Simulation summary

## beta-indium monoselenide, substitutional C on the In site, 1/16 substitution
r2SCAN+rVV10 results
substitutional energy: 5.5 eV